DFT results

[r2SCAN+rVV10] amorphous SiO₂ surface bearing 4.1 OH groups per nm², reaction O-H* + Ru(EtCp)(dmpd) → O-Ru(EtCp)* + Hdmpd (Ru(EtCp)(dmpd) = (2,4-dimethylpentadienyl)(ethylcyclopentadienyl)ruthenium) at a full inhibitor layer of (dimethylamino)trimethylsilane (bound by SiMe3(NMe2) + H* → SiC3H9* + C2H7N; 2.8 per nm²), less one molecule per cell,, supercell area of 1.45 nm² (remark: one patch of a glass that a learned potential made; the slab has a lower form): r‡(H–C) for the reacting atoms = 1.49 Å, r‡(Ru–O) for the reacting atoms = 2.24 Å, r‡(O–H) for the reacting atoms = 1.15 Å, r_TS(Ru–C), shortest of 5 reacting contacts = 2.15 Å, longest reacting Ru–C distance at the TS (of 5) = 3.47 Å